Calculated properties

[DFT (r2SCAN)] Si3N4 in P63/m, β-Si3N4-type structure, in uniaxial strain normal to (11-20), lateral lattice held: σ_true (tension, ε = 18%) = 56.9 GPa, σ_true (tension, ε = 20%) = 58.1 GPa, σ_true (tension, ε = 21%) = 58.0 GPa, σ_true (tension, ε = 21.8%) = 57.2 GPa, σ_true (tension, ε = 22.5%) = 55.7 GPa, σ_true (tension, ε = 24%) = 48.4 GPa
[RPBE] a single Cu adatom on Pt(111) (remark: the same calculation in r2SCAN+rVV10 missed its lab check on metal adatoms): E_b of the adatom relative to the free atom (negative = bound) = -2.788 eV
[PBE0-D3(BJ)//ωB97X-D3(BJ)] gas-phase ligand-exchange reaction TaF₅ + SiH(CH₃)₃ → TaHF₄ + SiF(CH₃)₃ (remark: not checked against measurements): singlet TS enthalpy relative to isolated reactants (T = 298 K) = 45.4 kJ mol⁻¹
[r2SCAN+rVV10] polar Pca2₁ phase of Hf₀.₅Zr₀.₅O₂ with 3.12 cat.% Mg and compensating vacancies on 1.56% of O sites, (111) film at +1% biaxial strain, one quasi-random Zr16Hf15MgO63 cell, single domain, axis 1 the long one and 3 along the polarization as counted from fluorite (remark: not checked against measurements): elastic constant C44 = 82 GPa, elastic constant C55 = 76 GPa, elastic constant C66 = 114 GPa
[r2SCAN+rVV10 on rescaled rev-vdW-DF2 geometries] P occupying a single Si vacancy 3.5 Å below the δ-Ni₂Si(100) surface with Ni termination, axes b < a < c (remark: the same calculation in rev-vdW-DF2 missed its lab check on pure metals; the clean slab may be magnetic): ΔE_sub (P from PH₃(g) − 3/2 H₂(g), Si to Si(s)) = 0.11 eV
[HSE06 on r2SCAN+rVV10 geometries] gadolinium and germanium co-doped monoclinic HfO₂ (P21/c) on 12.5% and 6.25% of cation sites respectively, with 3.12% of O sites vacant for charge compensation, stress-free, one quasi-random Hf26Gd4Ge2O62 cell (remark: not checked against measurements; a more distorted form of the stress-free monoclinic phase is lower; 4f levels left out): theoretical energy gap (counting any defect levels) = 5.23 eV
[HSE06 on r2SCAN geometries] a-InGaZnO₄ cooled at a rate of 270 × 10¹² K/s, Ga atom (bonded to 5 O; 3.73 Å from the defect) at an O vacancy (charge 0; the missing O was bonded to 1 Ga and 2 Zn; nearest metals Ga at 1.5 Å, Zn at 1.7 Å, Zn at 1.9 Å, Ga at 2.7 Å and Ga at 2.7 Å) (remark: such values missed their lab check; a learned potential made the glass; includes a lasting rearrangement of the glass): C_Q (e²qQ/h) of ⁷¹Ga = 20.8 MHz
[r2SCAN+rVV10] amorphous SiO₂ surface bearing 4.1 OH groups per nm², reaction [CH3O3S]* + MoO2Cl2 → Cl* + [CH3O3S]MoO2Cl at a full inhibitor layer of methanesulfonic acid (bound by MeSO3H + OH* → CH3SO3* + H2O; 3.4 per nm²), less one molecule per cell,, 1.45 nm² cell (remark: not checked against measurements; one patch of a glass that a learned potential made; the slab has a lower form): transition-state energy referenced to the reactants at infinite separation = 0.78 eV, ΔE‡ (from the adsorbed state) = 1.49 eV, reaction energy from the separated reactants to the adsorbed products = -0.45 eV, net reaction energy with reactants and products at infinite separation = 0.45 eV